Simulation summary

At the PBE0-D3(BJ)//ωB97X-D3(BJ) level, the gas-phase ion-pair formation e⁻ + SO2Br → SO2⁺ + Br⁻ + e⁻ (remark: not checked against measurements) shows a thermochemical threshold energy at 0 K of 9.27 eV.
According to ωB97M-V//ωB97X-D3(BJ), the gas-phase ion-pair formation e⁻ + Mo(NtBu)2(NMe2)2 → Mo(NtBu)2(NMe2)⁺ + NMe2⁻ + e⁻ (remark: not checked against measurements) has a thermochemical threshold energy at 0 K of 9.10 eV.
According to ωB97M-V//ωB97X-D3(BJ), the gas-phase dissociative electron attachment e⁻ + HfCpH2 → HfH2⁻ + Cp (remark: not checked against measurements) has a thermochemical threshold energy at 0 K of 4.22 eV.
According to PBE0-D3(BJ)//ωB97X-D3(BJ), the RuOI2⁺ + O + 2e⁻ channel in electron ionization of gaseous RuO2I2 (remark: not checked against measurements) has a thermochemical threshold energy at 0 K of 12.75 eV.
At the PBE0-D3(BJ)//ωB97X-D3(BJ) level, the gas-phase dissociative electron attachment e⁻ + ZnMe(hmds) → ZnMe⁻ + hmds (hmds: bis(trimethylsilyl)amido) (remark: not checked against measurements) shows a thermochemical threshold energy at 0 K of 3.17 eV.
According to CCSD(T)//ωB97X-D3(BJ), the gas-phase ion-pair formation e⁻ + SiMeBr → SiMe⁺ + Br⁻ + e⁻ (remark: not checked against measurements) has a thermochemical threshold energy at 0 K of 7.56 eV.
At the r²SCAN-D4//ωB97X-D3(BJ) level, the gas-phase dissociative electron attachment e⁻ + CdBr → Cd + Br⁻ (remark: not checked against measurements) shows a thermochemical threshold energy at 0 K of -1.61 eV.
At the ωB97M-V//ωB97X-D3(BJ) level, dissociative ionization of gaseous PbCl by electron impact to form Pb⁺ + Cl + 2 e⁻ (remark: not checked against measurements) shows a thermochemical threshold energy at 0 K of 10.22 eV.
According to r²SCAN-D4//ωB97X-D3(BJ), the NbCl2 + O⁺ + 2e⁻ channel in the electron ionization of gas-phase NbOCl2 (remark: not checked against measurements) has a thermochemical threshold energy at 0 K of 21.14 eV.
At the PBE0-D3(BJ)//ωB97X-D3(BJ) level, gas-phase dissociative attachment (e + Mn(OAc)2 → OAc + Mn(OAc)⁻) (remark: not checked against measurements) shows a thermochemical threshold energy at 0 K of 3.97 eV.
According to CCSD(T)//ωB97X-D3(BJ), the gas-phase dissociative electron attachment e⁻ + SnEtCl → SnEt⁻ + Cl (remark: not checked against measurements) has a thermochemical threshold energy at 0 K of 2.98 eV.
At the r²SCAN-D4//ωB97X-D3(BJ) level, the gas-phase dissociative electron attachment e⁻ + Sb(OEt) → Sb⁻ + OEt (remark: not checked against measurements; a structure keeps a stray imaginary mode) shows a thermochemical threshold energy at 0 K of 1.30 eV.